DFT results

PaCrBa$_2$S$_6$ in No. 14 | DFT-r2SCAN | mean Bader basin volume (Ba): 26.6 Å³ | mean Bader basin volume (Cr): 9.7 Å³ | mean Bader basin volume (Pa): 18.1 Å³ | mean Bader basin volume (S): 27.5 Å³
Al$_2$MgCa$_4$Si$_3$O$_{14}$ in No. 1 | DFT-r2SCAN | mean Bader basin volume (Ca): 12.4 Å³ | mean Bader basin volume (Mg): 4.9 Å³ | mean Bader basin volume (Al): 3.5 Å³ | mean Bader basin volume (Si): 2.8 Å³ | mean Bader basin volume (O): 16.6 Å³
Ni$_{14}$WMg in No. 123 | DFT-r2SCAN | mean Bader basin volume (Mg): 4.7 Å³ | mean Bader basin volume (W): 13.5 Å³ | mean Bader basin volume (Ni): 11.3 Å³
LaGa3SnS7 in P21/c | DFT-r2SCAN | mean Bader basin volume (La): 21.9 Å³ | mean Bader basin volume (Ga): 12.5 Å³ | mean Bader basin volume (Sn): 25.6 Å³ | mean Bader basin volume (S): 29.2 Å³
SnGa$_3$Ag$_{12}$ in No. 123 | DFT-r2SCAN | mean Bader basin volume (Ag): 17.6 Å³ | mean Bader basin volume (Ga): 15.8 Å³ | mean Bader basin volume (Sn): 20.3 Å³
Ga$_9$Ir$_3$Y$_2$ in No. 63 | DFT-r2SCAN | mean Bader basin volume (Y): 15.0 Å³ | mean Bader basin volume (Ir): 22.6 Å³ | mean Bader basin volume (Ga): 14.8 Å³
ZnY$_4$S$_3$ in No. 139 | DFT-r2SCAN | mean Bader basin volume (Y): 15.9 Å³ | mean Bader basin volume (Zn): 30.6 Å³ | mean Bader basin volume (S): 27.5 Å³
Rb2HfF6 in P-3m1 | DFT-r2SCAN | mean Bader basin volume (Rb): 24.7 Å³ | mean Bader basin volume (Hf): 9.7 Å³ | mean Bader basin volume (F): 15.8 Å³
SnTaZr in No. 139 | DFT-r2SCAN | mean Bader basin volume (Zr): 16.7 Å³ | mean Bader basin volume (Ta): 19.1 Å³ | mean Bader basin volume (Sn): 27.7 Å³
TiCu$_2$K$_2$S$_4$ in No. 132 | DFT-r2SCAN | mean Bader basin volume (K): 20.9 Å³ | mean Bader basin volume (Cu): 14.1 Å³ | mean Bader basin volume (Ti): 9.6 Å³ | mean Bader basin volume (S): 29.3 Å³
indium niobate in No. 63 | DFT-r2SCAN | mean Bader basin volume (In): 11.6 Å³ | mean Bader basin volume (Nb): 11.8 Å³ | mean Bader basin volume (O): 16.3 Å³
PuMgI$_6$ in No. 162 | r2SCAN+rVV10 | mean Bader basin volume (Mg): 6.4 Å³ | mean Bader basin volume (Pu): 21.0 Å³ | mean Bader basin volume (I): 49.6 Å³